Computed values

- alpha-alumina, O vacancy neighboring substitutional F on the O site (VO–FO), minimum-energy configuration at every charge state: HSE06 hybrid DFT (remark: not checked against measurements) relaxation volume of the defect with charge -1, electron chemical potential at the VBM 8.8 Å³, V_rel (q = -1, EF = CBM) 0.6 Å³, biaxial strain coefficient of the formation energy ((001) plane, tensile strain positive) in charge state -1, Fermi energy at the valence-band maximum -171 meV/%, minimum ∂E_form/∂ε over orientations, uniaxial tension along [100] with lateral relaxation, charge state -1, Fermi level at Ev -116 meV/%, strain coefficient of the formation energy (tension positive) for uniaxial loading along [100] with free lateral relaxation, most positive over orientations, charge -1, Fermi level at EV -10 meV/%
- monoclinic HfO2 in P21/c, Hg on Hf's site, net spin 1 μB at charge +1 and 0 μB at charge 0: DD-r²SCAN (remark: such values missed their lab check) spectral width of the emission at T = 0 K (e⁻ capture, initial q = +1) 0.46 eV
- amorphous In-Ga-Zn oxide (In:Ga:Zn = 1:3:6), Zn atom (neighbours O at 1.98, 2.00, 2.03 and 2.10 Å; nearest metal Ga at 3.19 Å; 2.49 Å from the defect) at interstitial H (charge 0; as H on metal; nearest metals Zn at 1.7 Å, In at 2.3 Å, Zn at 2.5 Å, Ga at 2.6 Å and Ga at 3.2 Å): r2SCAN meta-GGA (remark: a learned potential made the glass; the structure isn't a minimum in HSE06; this form is never the stable one in HSE06) s-projected atomic spin population (PAW sphere) -0.002 electrons, atomic p spin population (PAW sphere) -0.002 electrons, d-projected spin population within the atomic PAW sphere 0.002 electrons
- breakdown of CHCHCCHCHC already adsorbed on cobalt (0001) into CCHCHC* and C2H2*: rev-vdW-DF2 (remark: this method missed its lab check) Ea from the adsorbed reactant 0.80 eV
- rearranged OH-terminated amorphous SiO2 after adsorption of 5.5 HCl/nm², removal of one surface atom as SiCl4(g), surface unit cell of 1.45 nm²: rev-vdW-DF2//r²SCAN+rVV10 (remark: not checked against measurements; a rebuilt layer, which a real surface needn't reach; an upper bound; one patch of a glass that a learned potential made) E_removal (easiest site found, any ligands from the surface) 1.95 eV
- superlattice built from repeated rutile TiO2/SnO2 (110) bilayers, fully relaxed P-1 cell, repeat of 2 + 2 cation layers: DD-PBE0 on r²SCAN+rVV10 geometries (remark: not checked against measurements) calculated Eg 3.64 eV
- m-zirconia, substitutional Ge on the Zr site (GeZr), net magnetization 1 μB (q = +1), 0 μB (q = 0): DD-r²SCAN (remark: such values missed their lab check) vertical emission energy for radiative electron capture at charge state +1 3.68 eV
- TaHBr4···AlH2Br product complex formed by gas-phase ligand exchange between TaBr5 and AlH3, multiplicity: singlet: ωB97X-D3(BJ) entropy relative to the separated reactants at 298 K and 1 bar -139.0 J/(mol K), length of the extra tantalum-aluminum bond connecting the two reaction partners 2.95 Å, Ta-Al Mayer bond order (extra bond between the reactants) 0.28, length of the extra tantalum-hydrogen bond connecting the two reaction partners 1.87 Å, Ta-H Mayer bond order (extra bond between the reactants) 0.51, length of the extra bromine-aluminum bond connecting the two reaction partners 2.40 Å
- bare GaAs(110), reaction AsH3(g) → AsH2* + H* (dissociative adsorption; AsH2 goes to the Ga atom and H to the As atom) at two bonded surface atoms (bare Ga and bare As), surface cell area 1.35 nm²: HSE06-D3(BJ)//r²SCAN+rVV10 (remark: r2SCAN+rVV10 missed its lab check on barriers) activation energy from the adsorbed state 1.25 eV, ETS relative to separated reactants 0.41 eV, reverse activation barrier Ea(rev) 1.32 eV
- Ru in P63/mmc, free-standing 0.21 nm thick (0001) film, 1 atomic layer: RPBE on rescaled r²SCAN geometries largest local magnetic moment on any atom 1.73 μB, summed site magnetic moments Σm_i per 1-atom cell 1.73 μB
- monoclinic ScAl7N8 in Cm, substitutional Sn on the Al site (SnAl), ordered compound, not a random alloy, Wyckoff site 2a, 4 × N at d_avg = 1.91 Å: r²SCAN with HSE06 band edges (remark: a charge may not be stable; such peaks were too low in GaN; this method missed its lab check on levels) emission peak energy for radiative hole capture in charge state 0 3.07 eV
- the reaction BH2F* → BH2* + F* on Mo(321): harmonic transition-state theory on optB88-vdW//rev-vdW-DF2 (remark: the same calculation in rev-vdW-DF2 missed its lab check on barriers) log₁₀ of the forward rate constant kf (s⁻¹) at 200 °C 10.4, log₁₀ of the forward rate constant kf (s⁻¹) at 300 °C 10.8, log₁₀ of the forward rate constant kf (s⁻¹) at 400 °C 11.1, log10 kb (s⁻¹ per site, unit coverages) at 300 °C 0.0, base-10 logarithm of the reactive sticking coefficient at 300 °C 0.0
- orthorhombic TiSi2 (titanium disilicide) in Cmcm, O atoms dispersed at random in the lattice interstices, concentration of 12.1 per 100 host sites: LDA on PBEsol geometries (remark: a cell changed shape, which a film might not allow) density of states at the Fermi level 0.41 states/(eV atom)
- wurtzite Al0.83Sc0.17N with Y on 12.5% of the cation sites, stress-free, one quasi-random Al34Sc8Y6N48 cell: r²SCAN+rVV10 mean BEC of Al perpendicular to c 2.61 e, mean transverse (Born) effective charge Z*T of Al for displacement and polarization along c 2.74 e, mean BEC of Y perpendicular to c 3.11 e, mean transverse (Born) effective charge Z*T of Y for displacement and polarization along c 3.38 e, mean BEC of Sc perpendicular to c 3.04 e, mean transverse (Born) effective charge Z*T of Sc for displacement and polarization along c 3.29 e
- cubic Rh (rhodium) in Fm-3m, Rh-site Cu impurity at the 60° dislocation (b = 1/2⟨110⟩), slip vector 1/2⟨110⟩ on (111), line sense along ⟨110⟩, one defect per 8.0 Å of dislocation length: DFT (PBEsol) dNN(Cu) in the bulk 2.67 Å, q_Löwdin(Cu), bulk 0.55 e
- NH2/NH-terminated β-Si3N4(0001) (6.0 NH2 nm⁻², 6.0 NH nm⁻²), band of the antisymmetric N-H stretch of weakly hydrogen-bonded NH2 bonded to Si (2 modes per cell) at the reacting site before the step N-H* + SiMe3Cl → N-SiMe2Cl* + CH4, 1.5 nm² supercell: HSE06-D3(BJ) average length of the bonds undergoing the stretching vibration 1.009 Å
- tetragonal Ta5Ni4P4 in I4/m, structure optimized with r2SCAN: LAK (ρ₀λ)_a, constant mean free path 25.3 ×10⁻¹⁶ Ω m², (ρ₀λ)_c, constant mean free path 21.4 ×10⁻¹⁶ Ω m², resistivity × mean free path (constant MFP, based on direction-averaged conductivity) 23.8 ×10⁻¹⁶ Ω m²
- methyl-terminated OSG (SiCOH) with Me/Si = 1.0 (Si22C22O33H66 cell), one HCl molecule, in the limiting constriction of one cell, whose centre lies 1.94 Å from the nearest atom of the undistorted network, shortest contact 1.60 Å for H···O: r²SCAN+rVV10 (remark: the glass is a bond-switching model; a lower path may be missing) jump length across the barrier 1.3 Å, max. net displacement of a matrix atom in the diffusion jump 3.3 Å, activation energy for that single hop out of the shallower well (coarser computational settings) 0.05 eV, saddle-point energy of that single hop relative to its lower-energy endpoint (lower-precision settings) 0.48 eV
- cubic boron arsenide in F-43m, H at an interstitial site (H_i): r²SCAN with HSE06 band edges (remark: such peaks were too low in GaN; not checked against measurements) emission peak energy for radiative hole capture in charge state -1 0.52 eV
- amorphous indium gallium zinc oxide with an atomic ratio of In:Ga:Zn = 1:2:1, O atom (of a hydroxyl; neighbours In at 2.21 Å (which has 6 O), In at 2.25 Å (5 O); H at 0.977 Å; 0.98 Å from the defect) at interstitial H (charge +1; as a hydroxyl; nearest metals Ga at 2.4 Å, In at 2.6 Å, In at 2.7 Å, In at 2.9 Å and In at 3.0 Å): HSE06 ΔSCF on r²SCAN geometries (remark: a learned potential made the glass; without the cell's charged background, about 0.2 eV higher per unit of positive charge) O 1s core-level shift (CLS) from the mean O binding energy in the pristine film 0.75 eV
- 3R-molybdenum disulfide, Fe at an interstitial site (Fe_i), optimal growth conditions for doping, Fe at 0 eV on a chemical-potential scale where the pure element is 0: r²SCAN+rVV10 with HSE06 band edges (remark: a lower state may be missing; not checked against measurements) ΔEf(q = +2) with the Fermi energy at the VBM 0.49 eV, ΔEf(q = +1) with the Fermi energy at the VBM 0.59 eV, ΔEf(q = 0) with the Fermi energy at the VBM 1.72 eV, ΔEf(q = -1) with the Fermi energy at the VBM 2.98 eV, ΔEf(q = -2) with the Fermi energy at the VBM 4.32 eV, energy of defect formation with the Fermi level at the gap centre 1.30 eV
- Ir(SiH3)(CO)3⁺ → CO⁺ + Ir(SiH3)(CO)2 (gas phase): ωB97M-V//ωB97X-D3(BJ) (remark: not checked against measurements) energy change on dissociation at 0 K 7.72 eV
- aqueous [SiO2(C2H5O2)(OH)]²⁻, tetrahedral, singlet, ligand bound by 1 alcohol O, protonated at alcohol O; ligand, in any protonation state: ethylene glycol: ωB97M-V/SMD//B3LYP-D4 with no outer waters HOMO energy -8.604 eV, LUMO level (possibly a diffuse orbital) 1.025 eV, ΔE_solv (continuum model) -944.7 kJ/mol, μ about the COM 10.05 D
- CoCl(OH)⁻ formation by gas-phase elimination of atomic Cl from CoCl2(OH)⁻: ωB97M-V//ωB97X-D3(BJ) (remark: not checked against measurements) energy change on dissociation at 0 K 3.94 eV